Simulation summary

Formula & Space group & System & Theory & Remark & Result & measured \\
\hline
ordered K$_{0.5}$Na$_{0.5}$H & No. 123 & (110) slab, 7.7 Å thin film & DFT-LDA & - & distance between the film's outermost nuclei 5.509 Å; shortest distance between two atoms 2.295 Å & - \\
antifluorite Na$_{2}$S & - & (110) slab, 7.0 Å thin film & revPBE+D3 & - & electron affinity 2.2 eV & - \\
TaN & - & (10-10) film, about 8 Å thick & GGA-PBEsol & - & density of states within about 0.2 eV of the Fermi level 0.374 states/eV per atom & - \\
Hf$_{2}$Ti$_{2}$NbC$_{3}$N$_{2}$ & No. 44 & - & r2SCAN+rVV10 & doubtful: it includes the strain energy of another functional's geometry & energy of mixing from Hf2Ti2NbN5 and Hf2Ti2NbC5 in the Imm2 structure -49.34 meV/atom & - \\
Si$_{2}$GeS$_{6}$ & No. 5 & - & WC & doubtful: it includes the strain energy of another functional's geometry & formation energy -0.5 eV/atom & - \\
NbWSe$_{4}$ & No. 59 & two-dimensional structure, 1 monolayer & PBE+D3(BJ) & - & work function 5.3 eV & - \\
GeSiS4 & I-4 & neutral Si-on-S antisite, 30-atom cell & PBE+D3(BJ) & - & computed widest gap near the Fermi level 1.252 eV; computed gap between filled and empty levels 1.252 eV & - \\
RuCoAl$_{2}$ & No. 123 & (110) slab, 6.2 Å thin film & DFT-LDA & doubtful: it includes the strain energy of another functional's geometry & surface energy 2.7 J/m2 & - \\
ordered Sn$_{0.5}$Si$_{0.5}$O$_{2}$ & No. 65 & (010) slab, 12.7 Å thin film & DFT-LDA & - & computed smallest direct gap 1.760 eV & - \\
ordered Mg$_{0.5}$Zn$_{0.5}$O & No. 123 & neutral zinc vacancy defect, supercell size: 32 atoms & HSE & doubtful & net spin moment of the cell 2 μB & - \\
PbSnO$_{2}$ & No. 99 & two-dimensional structure, 3-layer slab & r²SCAN & doubtful & electron affinity 5.7 eV & - \\
CdHgZn$_{2}$S$_{4}$ & No. 160 & neutral sulfur on the mercury site, supercell size: 32 atoms & AM05 & - & computed widest gap near the Fermi level 0.742 eV; computed gap between filled and empty levels 0.742 eV & - \\
corundum-type In2O3 & R-3c & (0001) surface, 9.8 Å film & PBE+D3(BJ) & - & electron affinity 5.2 eV & In2O3 (Ia-3): electron affinity = 4.5 eV \\
WTiSi$_{2}$ & No. 187 & gallium atom occupying a silicon lattice site, Ga doping level: 25% & vdW-DF-cx & - & density of states within about 0.4 eV of the Fermi level 0.582 states/eV per atom & - \\
ordered Ta$_{0.5}$Nb$_{0.5}$Al$_{3}$ & No. 12 & germanium atom occupying an aluminum lattice site (next to 8 Al, 2 Nb and 2 Ta), Ge doping level: 2.78% & GGA-PBEsol & - & density of states within about 0.4 eV of the Fermi level 0.197 states/eV per atom & - \\
Co$_{2}$FeSi & No. 225 & - & LAK & doubtful & density of states within about 0.4 eV of the Fermi level 0.158 states/eV per atom; spin polarisation near the Fermi level 78.77 % & - \\